DFT results

Cs<sub>3</sub>Li<sub>2</sub>Cl<sub>5</sub> [P-4m2]; r²SCAN+rVV10; net spin moment 0.0 Bohr magnetons per atom